Computed values

formula & symmetry & case & method & remark & result & observed \\
\hline
Ti2NbRh3 & P4/mmm & neutral Rh-on-Ti antisite, 24-atom cell, from the pure elements & DFT-PBEsol & doubtful & formation enthalpy 0.98 eV & - \\
HfTi$_5$In$_6$(0 0 1) surface & Immm & film thickness 19.0 Å & DFT (r2SCAN) & - & E$_{vac}$ − E$_F$ 4.17 eV & - \\
Ti$_2$S$_3$ & P$\bar{3}$1c & $\mathrm{Ti_{i}}^{×}$ center, 40-atom supercell, Ti-rich conditions & PET-MAD-S 1.6 (machine-learned potential) & - & formation enthalpy -1.52 eV & - \\
CrCuAl & P4/nmm & $\mathrm{V_{Cu}}^{×}$ center, supercell size: 24 atoms & DFT-PBEsol & - & density of states N(E) averaged over approximately E$_F$ ± 0.4 eV 0.503 states/eV per atom & - \\
TaPd$_2$ & Immm & $\mathrm{Sn_{Pd}}$ center, substituted fraction x = 1/18 & DFT (r2SCAN) & - & ΔE$_{sub}$ 0.64 eV & - \\
ordered In$_{0.25}$Ga$_{0.75}$Te$_{0.5}$Se$_{0.5}$ & P3m1 & $\mathrm{In_{Se}}^{×}$ center (site 3 of 4), 48-atom supercell, elemental reference states & DFT (LDA) & doubtful: it includes the strain energy of another functional's geometry & formation enthalpy 2.44 eV & - \\
HfTi2VO8 & Cm & neutral O vacancy (site 8 of 8), 36-atom cell, from the pure elements & DFT (r2SCAN) & - & formation enthalpy 3.64 eV & - \\
VPt3 & P63/mmc & (0001) surface, 8.9 Å film & MEAM (force field) & - & surface formation energy 1.96 J/m² & - \\
anti-ReO3-type Na$_3$N & - & - & r2SCAN+D3(BJ) & - & density of states N(E) averaged over approximately E$_F$ ± 0.4 eV 0.646 states/eV per atom & - \\
ScPd$_4$ZnIn$_2$ & Immm & - & DFT-PBEsol & - & volume 16.3 A^3/atom & - \\
Nb$_2$IrPdSi$_2$ & Pmc2$_1$ & $\mathrm{Zn_{Si}}$ center (site 1 of 2), substituted fraction x = 1/8 & hybrid DFT (HSE06) & - & ΔE$_{sub}$ 1.76 eV & - \\
YCr$_2$O$_6$ & P$\bar{3}$1m & $\mathrm{Mn_{Cr}}$ center, substituted fraction x = 1/6 & DFT (r2SCAN) & - & density of states N(E) averaged over approximately E$_F$ ± 0.4 eV 0.387 states/eV per atom; electron spin polarization in an energy window around E$_F$ 100 %; total magnetic moment per cell 10 Bohr magnetons; max. atomic spin moment m$_s$ 2.576 Bohr magnetons & - \\
FeIr$_7$ & I4/mmm & $\mathrm{Pt_{Fe}}$ center, substituted fraction x = 1/4 & DFT-PBEsol & - & unit-cell edge length a 5.392 angstrom; length of lattice vector c 7.626 angstrom; ⟨d⟩ from the doped site to its 12 NNs 2.733 angstrom; relative change in volume per atom 0.678 % & - \\
TiCr$_2$Mn & F$\bar{4}$3m & substitutional vanadium on the Cr site (next to 4 Cr and 4 Ti), substituted fraction x = 1/16 & HSE03 & - & density of states N(E) averaged over approximately E$_F$ ± 0.4 eV 0.690 states/eV per atom & - \\
TiNb$_4$Ge$_3$(1 0 1) surface & I4/mcm & film thickness 11.2 Å & MS1 & - & density of states N(E) averaged over approximately E$_F$ ± 0.2 eV 0.631 states/eV per atom & - \\
Ir$_3$CoSi$_2$(1 1 0) surface & Pmc2$_1$ & film thickness 6.9 Å & SevenNet-l3i5 (machine-learned potential) & - & surface formation energy 2.28 J/m² & - \\
ordered Cu$_2$Sn$_{0.5}$Ge$_{0.5}$Te$_3$ & Cm & - & DFT (r2SCAN) & - & formation energy per atom -0.15 eV atom⁻¹ & - \\
Ge$_2$Si$_{13}$As & P1 & middle impurity pair & DFT-PBEsol & - & calculated highest occupied to lowest unoccupied eigenvalue gap 0.000 eV & - \\
alpha-PbO2-type GeO$_2$ & - & $\mathrm{B_{Ge}}$ center, substituted fraction x = 1/8 & DFT-PBEsol & - & total magnetic moment per cell 1 Bohr magnetons; max. atomic spin moment m$_s$ 0.313 Bohr magnetons & - \\
rhombohedral WS$_2$ & - & - & TASK & - & calculated E$_{gap}$ 1.32 eV & optical gap 2.07 eV (3R) \\
MoCr$_2$(10$\bar{1}$0) surface & P6$_3$/mmc & film thickness 4.1 Å & TM & - & E$_{vac}$ − E$_F$ 4.47 eV & - \\
CaY$_2$Se$_4$(1 1 0) surface & Imma & film thickness 8.7 Å & DFT (r2SCAN) & - & IP 5.39 eV & - \\
Ca5As4P4 & C2/m & (010) surface, 6.0 Å film & r2SCAN+D3(BJ) & - & CBM depth below vacuum 2.04 eV & - \\
Sr$_2$GeO$_4$ & Ama2 & $\mathrm{Y_{Sr}}$ center (15-fold site), substituted fraction x = 1/8 & hybrid DFT (HSE06) & - & calculated max. energy gap near E$_F$ 2.752 eV; calculated highest occupied to lowest unoccupied eigenvalue gap 1.525 eV; total magnetic moment per cell 1 Bohr magnetons; max. atomic spin moment m$_s$ 0.185 Bohr magnetons & - \\